Simulation summary

gaseous Mo(NtBu)2(NMe2)2, name: bis(tert-butylimido)bis(dimethylamido)molybdenum
functional: binary-encounter-Bethe (BEB) theory on Hartree-Fock orbitals with an ωB97M-V threshold
remark: not checked against measurements; Hartree-Fock's electronic state may differ from DFT's
peak total electron-impact ionization cross section: 44.8 Å²
electron energy at the peak of the ionization cross section: 76 eV

gaseous As(CF3)3, name: tris(trifluoromethyl)arsine
functional: binary-encounter-Bethe (BEB) theory on Hartree-Fock orbitals with an ωB97M-V threshold
remark: not checked against measurements
peak total electron-impact ionization cross section: 14.6 Å²
electron energy at the peak of the ionization cross section: 119 eV

gaseous FeF(CO)3, name: tricarbonylfluoroiron
functional: binary-encounter-Bethe (BEB) theory on Hartree-Fock orbitals with an ωB97M-V threshold
remark: not checked against measurements; Hartree-Fock's electronic state may differ from DFT's; a ground state's spin is unsure
peak total electron-impact ionization cross section: 11.0 Å²
electron energy at the peak of the ionization cross section: 108 eV

gaseous Sn(NH2), name: amidotin
functional: binary-encounter-Bethe (BEB) theory on Hartree-Fock orbitals with an ωB97M-V threshold
remark: not checked against measurements
peak total electron-impact ionization cross section: 7.54 Å²
electron energy at the peak of the ionization cross section: 54 eV

gaseous HfCp2(NH2)2, name: diamidobis(cyclopentadienyl)hafnium
functional: binary-encounter-Bethe (BEB) theory on Hartree-Fock orbitals with an ωB97M-V threshold
remark: not checked against measurements; Hartree-Fock's electronic state may differ from DFT's
peak total electron-impact ionization cross section: 31.1 Å²
electron energy at the peak of the ionization cross section: 74 eV

gaseous WOCl4(C2H4), name: tetrachloro(ethylene)oxotungsten
functional: binary-encounter-Bethe (BEB) theory on Hartree-Fock orbitals with an ωB97M-V threshold
remark: not checked against measurements; Hartree-Fock's electronic state may differ from DFT's
peak total electron-impact ionization cross section: 21.2 Å²
electron energy at the peak of the ionization cross section: 77 eV

gaseous Hf(OtBu)4, name: tetrakis(tert-butoxo)hafnium
functional: binary-encounter-Bethe (BEB) theory on Hartree-Fock orbitals with an ωB97M-V threshold
remark: not checked against measurements; Hartree-Fock's electronic state may differ from DFT's
peak total electron-impact ionization cross section: 51.3 Å²
electron energy at the peak of the ionization cross section: 80 eV

gaseous Al(OEt), name: ethoxoaluminium
functional: binary-encounter-Bethe (BEB) theory on Hartree-Fock orbitals with an ωB97M-V threshold
remark: not checked against measurements
peak total electron-impact ionization cross section: 9.99 Å²
electron energy at the peak of the ionization cross section: 70 eV

gaseous NiCl2(OH2), name: aquadichloronickel
functional: binary-encounter-Bethe (BEB) theory on Hartree-Fock orbitals with an ωB97M-V threshold
remark: not checked against measurements; Hartree-Fock's electronic state may differ from DFT's
peak total electron-impact ionization cross section: 11.2 Å²
electron energy at the peak of the ionization cross section: 78 eV

gaseous PF2, name: phosphorus difluoride
functional: binary-encounter-Bethe (BEB) theory on Hartree-Fock orbitals with an ωB97M-V threshold
remark: not checked against measurements
peak total electron-impact ionization cross section: 4.70 Å²
electron energy at the peak of the ionization cross section: 96 eV

gaseous SeCl(NEtMe), name: chloro(ethylmethylamido)selenium
functional: binary-encounter-Bethe (BEB) theory on Hartree-Fock orbitals with an ωB97M-V threshold
remark: not checked against measurements
peak total electron-impact ionization cross section: 17.1 Å²
electron energy at the peak of the ionization cross section: 72 eV

gaseous IrOF3, name: trifluorooxoiridium
functional: binary-encounter-Bethe (BEB) theory on Hartree-Fock orbitals with an ωB97M-V threshold
remark: not checked against measurements; Hartree-Fock's electronic state may differ from DFT's
peak total electron-impact ionization cross section: 7.96 Å²
electron energy at the peak of the ionization cross section: 116 eV

gaseous CrO2I2, name: diiododioxochromium
functional: binary-encounter-Bethe (BEB) theory on Hartree-Fock orbitals with an ωB97M-V threshold
remark: not checked against measurements; its ionization threshold is unsure; Hartree-Fock's electronic state may differ from DFT's
peak total electron-impact ionization cross section: 14.3 Å²
electron energy at the peak of the ionization cross section: 70 eV

gaseous SiH3(Me-amd), name: (N,N'-dimethylacetamidinato)silane
functional: binary-encounter-Bethe (BEB) theory on Hartree-Fock orbitals with an ωB97M-V threshold
remark: not checked against measurements
peak total electron-impact ionization cross section: 18.0 Å²
electron energy at the peak of the ionization cross section: 74 eV

gaseous SiBr2, name: dibromosilylene
functional: binary-encounter-Bethe (BEB) theory on Hartree-Fock orbitals with an ωB97M-V threshold
remark: not checked against measurements
peak total electron-impact ionization cross section: 11.2 Å²
electron energy at the peak of the ionization cross section: 59 eV

gaseous ReOF2, name: difluorooxorhenium
functional: binary-encounter-Bethe (BEB) theory on Hartree-Fock orbitals with an ωB97M-V threshold
remark: not checked against measurements; Hartree-Fock's electronic state may differ from DFT's
peak total electron-impact ionization cross section: 7.12 Å²
electron energy at the peak of the ionization cross section: 104 eV

gaseous V(NH2)4, name: tetraamidovanadium
functional: binary-encounter-Bethe (BEB) theory on Hartree-Fock orbitals with an ωB97M-V threshold
remark: not checked against measurements; its ionization threshold is unsure; Hartree-Fock's electronic state may differ from DFT's
peak total electron-impact ionization cross section: 14.3 Å²
electron energy at the peak of the ionization cross section: 78 eV

gaseous WO2(OH)2, name: dihydroxodioxotungsten
functional: binary-encounter-Bethe (BEB) theory on Hartree-Fock orbitals with an ωB97M-V threshold
remark: not checked against measurements; Hartree-Fock's electronic state may differ from DFT's
peak total electron-impact ionization cross section: 9.47 Å²
electron energy at the peak of the ionization cross section: 100 eV

gaseous WO2Br2, name: dibromodioxotungsten
functional: binary-encounter-Bethe (BEB) theory on Hartree-Fock orbitals with an ωB97M-V threshold
remark: not checked against measurements; Hartree-Fock's electronic state may differ from DFT's
peak total electron-impact ionization cross section: 12.8 Å²
electron energy at the peak of the ionization cross section: 79 eV

gaseous ZrF4(NMe3), name: tetrafluoro(trimethylamine)zirconium
functional: binary-encounter-Bethe (BEB) theory on Hartree-Fock orbitals with an ωB97M-V threshold
remark: not checked against measurements; Hartree-Fock's electronic state may differ from DFT's
peak total electron-impact ionization cross section: 16.2 Å²
electron energy at the peak of the ionization cross section: 100 eV

gaseous Mn(MeCp)(CO)3, name: tricarbonyl(methylcyclopentadienyl)manganese
functional: binary-encounter-Bethe (BEB) theory on Hartree-Fock orbitals with an ωB97M-V threshold
remark: not checked against measurements; its ionization threshold is unsure; Hartree-Fock's electronic state may differ from DFT's
peak total electron-impact ionization cross section: 23.7 Å²
electron energy at the peak of the ionization cross section: 87 eV

gaseous SnCl3(OMe), name: trichloro(methoxo)tin
functional: binary-encounter-Bethe (BEB) theory on Hartree-Fock orbitals with an ωB97M-V threshold
remark: not checked against measurements
peak total electron-impact ionization cross section: 16.2 Å²
electron energy at the peak of the ionization cross section: 74 eV

gaseous ReO3Me, name: methyltrioxorhenium
functional: binary-encounter-Bethe (BEB) theory on Hartree-Fock orbitals with an ωB97M-V threshold
remark: not checked against measurements; Hartree-Fock's electronic state may differ from DFT's
peak total electron-impact ionization cross section: 9.94 Å²
electron energy at the peak of the ionization cross section: 95 eV

gaseous ReMe3, name: trimethylrhenium
functional: binary-encounter-Bethe (BEB) theory on Hartree-Fock orbitals with an ωB97M-V threshold
remark: not checked against measurements; Hartree-Fock's electronic state may differ from DFT's
peak total electron-impact ionization cross section: 15.3 Å²
electron energy at the peak of the ionization cross section: 70 eV

gaseous GeEt3, name: triethylgermanium
functional: binary-encounter-Bethe (BEB) theory on Hartree-Fock orbitals with an ωB97M-V threshold
remark: not checked against measurements
peak total electron-impact ionization cross section: 20.5 Å²
electron energy at the peak of the ionization cross section: 70 eV

gaseous V(O)Me2, name: dimethyloxovanadium
functional: binary-encounter-Bethe (BEB) theory on Hartree-Fock orbitals with an ωB97M-V threshold
remark: not checked against measurements; Hartree-Fock's electronic state may differ from DFT's
peak total electron-impact ionization cross section: 10.8 Å²
electron energy at the peak of the ionization cross section: 80 eV

gaseous NMe2Pr, name: N,N-dimethylpropylamine
functional: binary-encounter-Bethe (BEB) theory on Hartree-Fock orbitals with an ωB97M-V threshold
peak total electron-impact ionization cross section: 15.9 Å²

gaseous Ir(NH2)3, name: triamidoiridium
functional: binary-encounter-Bethe (BEB) theory on Hartree-Fock orbitals with an ωB97M-V threshold
remark: not checked against measurements; Hartree-Fock's electronic state may differ from DFT's
peak total electron-impact ionization cross section: 14.3 Å²
electron energy at the peak of the ionization cross section: 76 eV

gaseous PdO2, name: palladium dioxide
functional: binary-encounter-Bethe (BEB) theory on Hartree-Fock orbitals with an ωB97M-V threshold
remark: not checked against measurements; its ionization threshold is unsure; Hartree-Fock's electronic state may differ from DFT's; a ground state's spin is unsure; spin-contaminated
peak total electron-impact ionization cross section: 6.88 Å²
electron energy at the peak of the ionization cross section: 100 eV

gaseous AlMe(SH), name: methyl(sulfanyl)aluminium
functional: binary-encounter-Bethe (BEB) theory on Hartree-Fock orbitals with an ωB97M-V threshold
remark: not checked against measurements
peak total electron-impact ionization cross section: 10.6 Å²
electron energy at the peak of the ionization cross section: 59 eV

gaseous Mo(CO)(PMe3), name: carbonyl(trimethylphosphine)molybdenum
functional: binary-encounter-Bethe (BEB) theory on Hartree-Fock orbitals with an ωB97M-V threshold
remark: not checked against measurements; Hartree-Fock's electronic state may differ from DFT's
peak total electron-impact ionization cross section: 22.1 Å²
electron energy at the peak of the ionization cross section: 70 eV

gaseous Mn(O2CH), name: (formato)manganese
functional: binary-encounter-Bethe (BEB) theory on Hartree-Fock orbitals with an ωB97M-V threshold
remark: not checked against measurements; Hartree-Fock's electronic state may differ from DFT's
peak total electron-impact ionization cross section: 7.67 Å²
electron energy at the peak of the ionization cross section: 90 eV